Computed values

According to r²SCAN-D4/SMD//B3LYP-D4, the aqueous cleavage of the Ge-Ge bond of GeH2(GeH3)-GeH3 (a cluster model of germanium) by HO2⁻ (keeping its O-O bond) (3 further explicit waters, etchant at 1 mol/L, direct path with no adduct) (remark: this method missed its lab check) has a free energy of the pre-reaction complex with respect to the isolated reactants at 25 °C of 19.4 kJ mol⁻¹, an intermediate free energy referenced to the free reactants (bond broken, entering group bonded to the centre, 25 °C) of 89.2 kJ mol⁻¹, a G(TS2) − G(separated reactants) for H transfer at 25 °C of 92.4 kJ mol⁻¹ and a Gibbs free energy of the product complex relative to the separated reactants at 25 °C of 37.1 kJ mol⁻¹.
At the r²SCAN-D4/SMD//B3LYP-D4 level, Ge-O bond breaking by F⁻(aq) in GeO2 modeled as a GeF3-OGe(OH)3 cluster (associative pathway, 3 additional explicit waters, etchant concentration 1 mol/L) (remark: this method missed its lab check) shows a free energy of the pre-reaction complex with respect to the isolated reactants at 25 °C of 2.7 kJ mol⁻¹, a free energy of intermediate 1 (adduct) at 25 °C with respect to the separated reactants of -76.3 kJ mol⁻¹, a ΔG‡(TS2) with respect to the separated reactants for Ge–O bond formation at 25 °C of -66.5 kJ mol⁻¹, a G_rel of intermediate 2 (adduct, 25 °C, reference: reactants at infinite separation) of -99.4 kJ mol⁻¹, a Gibbs free energy of TS3 (3 H transfers) relative to the separated reactants at 25 °C of -74.2 kJ mol⁻¹ and a ΔG(separated reactants → adduct IM3) at 25 °C of -84.2 kJ mol⁻¹.
According to r²SCAN-D4/SMD//B3LYP-D4, the aqueous cleavage of the Si-N bond of Si(NH2)2F-NHSiH3 (a cluster model of silicon nitride) by acetic acid (associative pathway, 3 additional explicit waters, etchant concentration 1 mol/L) (remark: this method missed its lab check) has a free energy of the pre-reaction complex with respect to the isolated reactants at 25 °C of 16.1 kJ mol⁻¹, a Gibbs free energy of the first transition state (Si-O bond formation) relative to the separated reactants at 25 °C of 28.4 kJ mol⁻¹, a free energy of intermediate 1 (adduct) at 25 °C with respect to the separated reactants of -7.2 kJ mol⁻¹, a G_rel of intermediate 2 (adduct, 25 °C, reference: reactants at infinite separation) of -30.7 kJ mol⁻¹, a Gibbs free energy of TS3 (2 H transfers) relative to the separated reactants at 25 °C of -28.3 kJ mol⁻¹ and a ΔG(separated reactants → adduct IM3) at 25 °C of -45.3 kJ mol⁻¹.
At the LC-ωPBE-D3(BJ)/SMD//B3LYP-D4 level, the aqueous oxidation of the Si-Ge bond of SiH(SiH3)2-GeH3 (a cluster model of SiGe) by HO2⁻ (3 further explicit waters, etchant at 1 mol/L, multistep oxidation) (remark: this method missed its lab check) shows a free energy of the pre-reaction complex with respect to the isolated reactants at 25 °C of 29.4 kJ mol⁻¹, a Gibbs free energy of the first transition state (Si-O bond formation) relative to the separated reactants at 25 °C of 42.2 kJ mol⁻¹, a free energy ΔG of the reaction intermediate referenced to infinitely separated reactants (adduct, 25 °C) of 30.3 kJ mol⁻¹, a Gibbs energy at 25 °C of the 2nd TS (forming bond Ge–O, breaking bonds Si–Ge and O–O, one hydrogen transfer) minus that of the separated reactants of 73.3 kJ mol⁻¹ and a Gibbs free energy of the product complex relative to the separated reactants at 25 °C of -395.0 kJ mol⁻¹.
At the LC-ωPBE-D3(BJ)/SMD//B3LYP-D4 level, H3PO4-assisted hydrolysis of the Si–O bond in the silicon oxynitride cluster model Si(NH2)(OH)2-OSiH3 in aqueous solution (associative pathway, 3 additional explicit waters, etchant concentration 1 mol/L) (remark: this method missed its lab check) shows a free energy of the pre-reaction complex with respect to the isolated reactants at 25 °C of -1.6 kJ mol⁻¹, a Gibbs free energy of the first transition state (Si-O bond formation) relative to the separated reactants at 25 °C of 13.5 kJ mol⁻¹, a free energy of intermediate 1 (adduct) at 25 °C with respect to the separated reactants of 1.5 kJ mol⁻¹, a G_rel of intermediate 2 (adduct, 25 °C, reference: reactants at infinite separation) of -9.0 kJ mol⁻¹, a ΔG(separated reactants → adduct IM3) at 25 °C of 13.0 kJ mol⁻¹ and a Gibbs free energy of the fourth transition state (Si-O bond cleavage) relative to the separated reactants at 25 °C of 38.0 kJ mol⁻¹.
According to LC-ωPBE-D3(BJ)/SMD//B3LYP-D4, aq. HO2⁻ oxidation of SiH(OH)2-GeH3 (Si-Ge bond, cluster model for SiGe) (1 M etchant, +3 explicit H2O, multi-step oxidation) (remark: this method missed its lab check) has a free energy of the pre-reaction complex with respect to the isolated reactants at 25 °C of -11.8 kJ mol⁻¹, a Gibbs free energy of the first transition state (Si-O bond formation) relative to the separated reactants at 25 °C of 24.4 kJ mol⁻¹, a free energy ΔG of the reaction intermediate referenced to infinitely separated reactants (adduct, 25 °C) of 8.3 kJ mol⁻¹, a Gibbs energy at 25 °C of the 2nd TS (forming bond Ge–O, breaking bonds Si–Ge and O–O, one hydrogen transfer) minus that of the separated reactants of 41.0 kJ mol⁻¹ and a Gibbs free energy of the product complex relative to the separated reactants at 25 °C of -478.9 kJ mol⁻¹.
According to ωB97M-V/SMD//B3LYP-D4, the aqueous cleavage of the Ge-O bond of Ge(OH)3-OSiH3 (a cluster model of SiGe's oxide) by H2PO4⁻ (3 further explicit waters, etchant at 1 mol/L, associative path) (remark: this method missed its lab check) has a free energy of the pre-reaction complex with respect to the isolated reactants at 25 °C of 6.7 kJ mol⁻¹, a Gibbs free energy of the first transition state (Ge-O bond formation) relative to the separated reactants at 25 °C of 22.5 kJ mol⁻¹, a free energy ΔG of the reaction intermediate referenced to infinitely separated reactants (adduct, 25 °C) of 9.0 kJ mol⁻¹, a free energy of the second transition state (Ge–O bond breaking and hydrogen transfer) with respect to the isolated reactants at 25 °C of 30.4 kJ mol⁻¹ and a Gibbs free energy of the product complex relative to the separated reactants at 25 °C of 12.5 kJ mol⁻¹.
According to LC-ωPBE-D3(BJ)/SMD//B3LYP-D4, the aqueous cleavage of the Si-O bond of SiH3-OSiH3 (a cluster model of hydrogen silsesquioxane) by water (helped by H3PO4) (direct mechanism with no adduct intermediate, 3 additional explicit waters, etchant concentration 1 mol/L) (remark: this method missed its lab check) has a free energy of the pre-reaction complex with respect to the isolated reactants at 25 °C of 28.1 kJ mol⁻¹, a transition-state free energy relative to infinitely separated reactants at 25 °C (new Si–O bond forms as old Si–O bond breaks, with 3 H transfers) of 71.3 kJ mol⁻¹ and a Gibbs free energy of the product complex relative to the separated reactants at 25 °C of 33.6 kJ mol⁻¹.
At the r²SCAN-D4/SMD//B3LYP-D4 level, the aqueous cleavage of the Si-O bond of Si(OH)3-OSiH3 (a cluster model of SiO2) by F⁻ (1 further explicit water, etchant at 1 mol/L, associative path) (remark: this method missed its lab check; with so few waters the separated reactants lie too high, so the etchant seems too reactive) shows a free energy of the pre-reaction complex with respect to the isolated reactants at 25 °C of -26.5 kJ mol⁻¹, a Gibbs free energy of the first transition state (Si-F bond formation) relative to the separated reactants at 25 °C of -1.4 kJ mol⁻¹, a free energy ΔG of the reaction intermediate referenced to infinitely separated reactants (adduct, 25 °C) of -20.9 kJ mol⁻¹, a Gibbs free energy of TS2 (Si–O bond cleavage) relative to the separated reactants at 25 °C of 10.5 kJ mol⁻¹ and a Gibbs free energy of the product complex relative to the separated reactants at 25 °C of -15.7 kJ mol⁻¹.
At the LC-ωPBE-D3(BJ)/SMD//B3LYP-D4 level, the aqueous cleavage of the Si-O bond of Si(CH3)2(OSi(CH3)3)-OSi(CH3)3 by OH⁻ (3 further explicit waters, etchant at 1 mol/L, associative path) (remark: this method missed its lab check) shows a free energy of the pre-reaction complex with respect to the isolated reactants at 25 °C of 33.2 kJ mol⁻¹, a free energy ΔG of the reaction intermediate referenced to infinitely separated reactants (adduct, 25 °C) of 91.9 kJ mol⁻¹, a Gibbs free energy of TS2 (Si–O bond cleavage) relative to the separated reactants at 25 °C of 102.5 kJ mol⁻¹ and a Gibbs free energy of the product complex relative to the separated reactants at 25 °C of 18.6 kJ mol⁻¹.
According to ωB97M-V/C-PCM//B3LYP-D4, aqueous Ge-H bond hydrolysis in GeH(GeH3)2-H (a Ge model cluster) (model with 3 extra explicit waters, reacting directly in pure water without forming an adduct) (remark: this method missed its lab check) has a free energy of the pre-reaction complex with respect to the isolated reactants at 25 °C of 34.6 kJ mol⁻¹, a ΔG(separated reactants → TS) at 25 °C for Ge–H rupture accompanied by Ge–O formation and 4 H transfers of 199.9 kJ mol⁻¹ and a Gibbs free energy of the product complex relative to the separated reactants at 25 °C of 34.5 kJ mol⁻¹.
According to r²SCAN-D4/SMD//B3LYP-D4, NH3-assisted hydrolysis of the Si–N bond in the silicon nitride cluster model SiF3-NHSiH3 in aqueous solution (associative pathway, 3 additional explicit waters, etchant concentration 1 mol/L) (remark: this method missed its lab check) has a free energy of the pre-reaction complex with respect to the isolated reactants at 25 °C of 20.1 kJ mol⁻¹, a free energy of intermediate 1 (adduct) at 25 °C with respect to the separated reactants of -0.1 kJ mol⁻¹, a G_rel of intermediate 2 (adduct, 25 °C, reference: reactants at infinite separation) of -43.0 kJ mol⁻¹, a Gibbs energy ΔG of transition state 3 (hydrogen transfer step) with respect to infinitely separated reactants at 25 °C of -17.3 kJ mol⁻¹, a ΔG(separated reactants → adduct IM3) at 25 °C of -20.7 kJ mol⁻¹ and a ΔG(INT4) vs. separated reactants (adduct, 25 °C) of -17.9 kJ mol⁻¹.